| Compound | Space group | Method | Result |
|---|---|---|---|
| Ag2Te2Se3 | P-1 | r2SCAN+rVV10 | zz component of the Ag electric-field-gradient tensor in its principal axis system -9.04 ×10²¹ V/m²; asymmetry parameter of the electric field gradient at Ag 0.12; zz component of the Te electric-field-gradient tensor in its principal axis system -88.3 ×10²¹ V/m²; asymmetry parameter of the electric field gradient at Te 0.11 |
| CaFeRh | Imma | r2SCAN meta-GGA | zz component of the Rh electric-field-gradient tensor in its principal axis system -9.48 ×10²¹ V/m²; asymmetry parameter of the electric field gradient at Rh 0.38 |
| HfNb11 | Cmmm | r2SCAN meta-GGA | zz component of the Hf electric-field-gradient tensor in its principal axis system -2.91 ×10²¹ V/m²; asymmetry parameter of the electric field gradient at Hf 0.48; size of the Hf NMR quadrupolar coupling C_Q 237 MHz; highest Hf NQR frequency 49.6 MHz |
| Ti2Ni2Cu | P4/mbm | r2SCAN meta-GGA | zz component of the Ti electric-field-gradient tensor in its principal axis system -2.45 ×10²¹ V/m²; asymmetry parameter of the electric field gradient at Ti 0.90; size of the Ti NMR quadrupolar coupling C_Q 14.7 MHz; highest Ti NQR frequency 2.86 MHz; zz component of the Ni electric-field-gradient tensor in its principal axis system 5.50 ×10²¹ V/m²; asymmetry parameter of the electric field gradient at Ni 0.26 |
| ZnSnAsP | Cc | r2SCAN meta-GGA | zz component of the Zn electric-field-gradient tensor in its principal axis system -1.67 ×10²¹ V/m²; asymmetry parameter of the electric field gradient at Zn 0.80; size of the Zn NMR quadrupolar coupling C_Q 4.93 MHz; highest Zn NQR frequency 1.35 MHz; zz component of the Sn electric-field-gradient tensor in its principal axis system 0.47 ×10²¹ V/m²; asymmetry parameter of the electric field gradient at Sn 0.30 |
| Lu3CdN | Pm-3m | r2SCAN meta-GGA | zz component of the Lu electric-field-gradient tensor in its principal axis system -29.2 ×10²¹ V/m²; asymmetry parameter of the electric field gradient at Lu 0.00; size of the Lu NMR quadrupolar coupling C_Q 2460 MHz; highest Lu NQR frequency 527 MHz; zz component of the Cd electric-field-gradient tensor in its principal axis system 0.00 ×10²¹ V/m²; zz component of the N electric-field-gradient tensor in its principal axis system 0.00 ×10²¹ V/m² |
| Cu4HfTe4 | I-42m | r2SCAN+rVV10 | zz component of the Hf electric-field-gradient tensor in its principal axis system -3.46 ×10²¹ V/m²; asymmetry parameter of the electric field gradient at Hf 0.00; size of the Hf NMR quadrupolar coupling C_Q 282 MHz; highest Hf NQR frequency 60.4 MHz; zz component of the Te electric-field-gradient tensor in its principal axis system -7.48 ×10²¹ V/m²; asymmetry parameter of the electric field gradient at Te 0.38 |
| KRh2SbP | I4mm | r2SCAN meta-GGA | zz component of the Sb electric-field-gradient tensor in its principal axis system -14.1 ×10²¹ V/m²; asymmetry parameter of the electric field gradient at Sb 0.00; size of the Sb NMR quadrupolar coupling C_Q 185 MHz; highest Sb NQR frequency 55.6 MHz; zz component of the P electric-field-gradient tensor in its principal axis system -2.05 ×10²¹ V/m²; asymmetry parameter of the electric field gradient at P 0.00 |
| Sc12Cu5Bi | Immm | r2SCAN meta-GGA | zz component of the Bi electric-field-gradient tensor in its principal axis system 9.86 ×10²¹ V/m²; asymmetry parameter of the electric field gradient at Bi 0.79; size of the Bi NMR quadrupolar coupling C_Q 101 MHz; highest Bi NQR frequency 15.9 MHz |
| Cs2ReO3Cl3 | Pnma | r2SCAN+rVV10 | zz component of the Re electric-field-gradient tensor in its principal axis system 21.3 ×10²¹ V/m²; asymmetry parameter of the electric field gradient at Re 0.15; size of the Re NMR quadrupolar coupling C_Q 997 MHz; highest Re NQR frequency 298 MHz |
| TaCuSi2 | P4/nmm | r2SCAN meta-GGA | zz component of the Ta electric-field-gradient tensor in its principal axis system -7.24 ×10²¹ V/m²; asymmetry parameter of the electric field gradient at Ta 0.00; size of the Ta NMR quadrupolar coupling C_Q 555 MHz; highest Ta NQR frequency 119 MHz; zz component of the Cu electric-field-gradient tensor in its principal axis system 2.08 ×10²¹ V/m²; asymmetry parameter of the electric field gradient at Cu 0.00 |
| ZrAgAl | Pnma | r2SCAN meta-GGA | zz component of the Zr electric-field-gradient tensor in its principal axis system -4.22 ×10²¹ V/m²; asymmetry parameter of the electric field gradient at Zr 0.04; size of the Zr NMR quadrupolar coupling C_Q 18.0 MHz; highest Zr NQR frequency 5.38 MHz; zz component of the Ag electric-field-gradient tensor in its principal axis system -5.47 ×10²¹ V/m²; asymmetry parameter of the electric field gradient at Ag 0.21 |